Simulation summary

formula & case & functional & remark & result \\
\hline
the gas-phase reaction AlH2(CH3) → Al(CH3) + H2 & - & r2SCAN-D4//PBE0-D3(BJ) & the same calculation in ωB97M-V missed its lab check & reaction enthalpy at 298 K 129.2 kJ/mol \\
ZrCpCl2 adsorbed on Si-terminated ZrSi2(021) (axes c < a < b) & - & RPBE//rev-vdW-DF2 & the same calculation in rev-vdW-DF2 missed its lab check & formation energy (against Zr(s), CH4(g), HCl(g) and H2(g)) 1.74 eV \\
F interstitial in 2:1:3 (In:Ga:Zn) amorphous In-Ga-Zn oxide & at a site where it rests at charge -1 as a fluoride ion, with F bonded to Ga at 2.00 Å, Zn at 2.05 Å, In at 2.37 Å, Fermi level at the conduction band minimum, against ½F2 & r2SCAN & a learned potential made the glass; not checked against measurements; one site in one model & formation energy (charge -1) -2.88 eV \\
initially bare Al(110), after adsorbing 6.7 S per nm² & reaction H2S(g) → S(surface) + H2(g), 0.90 nm² cell & r2SCAN+rVV10 & this method missed its lab check; a rebuilt layer, which a real surface needn't reach & mean reaction energy (from zero up to this coverage) -1.92 eV \\
amorphous phase of In-Ga-Zn-O with 10:1:1 cation stoichiometry & H atom (neighbours Ga at 1.59 Å (which has 3 O); nearest O at 2.79 and 2.79 Å) at an O vacancy holding one H (charge -1; as H on metal; the missing O was bonded to 2 In and 1 Ga; nearest metals Ga at 2.0 Å, In at 2.7 Å, In at 3.0 Å, In at 3.1 Å and In at 3.4 Å) & HSE06 on r2SCAN geometries & such values missed their lab check, which had only other elements; a learned potential made the glass; it may ionize in a larger cell; metals trap two of the electrons, and in HSE06 such forms are almost never as stable as charge +1; includes a lasting rearrangement of the glass & quadrupole coupling C_Q of ²H 0.069 MHz; field-gradient asymmetry η 0.01 \\
the gas-phase oxidative addition Pt(PF3)3 + HCl → PtHCl(PF3)3 & - & r2SCAN-D4//ωB97X-D3(BJ) & the same calculation in ωB97M-V missed its lab check on activation energies & activation enthalpy at 298 K (from separated reactants, singlet path) 29.9 kJ/mol \\
clean Cu(100) & ordered monolayer of the amine C18H39N (R-NH2 → RNH2*, R = octadecyl), 5.26 molecules per nm², 2 per cell & r2SCAN+rVV10 on rev-vdW-DF2 geometries & not checked against measurements; not every molecule is bonded to the surface & reaction energy per molecule (from the uncoated surface and the gas, negative if favourable) -2.25 eV \\
amorphous gallium zinc oxide with an atomic Ga:Zn ratio of 5:1 & Ga atom (neighbours O at 1.83, 1.86 and 1.88 Å; H at 1.57 Å; nearest metal Zn at 2.96 Å; 1.57 Å from the defect) at an O vacancy holding two H (charge +2; as one H on metal and a hydroxyl; the missing O was bonded to 2 Ga and 2 Zn; nearest metals Ga at 1.8 Å, Zn at 2.2 Å, Ga at 2.3 Å, Zn at 2.5 Å and Ga at 3.2 Å) & HSE06 on r2SCAN geometries & such values missed their lab check; a learned potential made the glass & quadrupole coupling C_Q of ⁷¹Ga 21.9 MHz; field-gradient asymmetry η 0.81 \\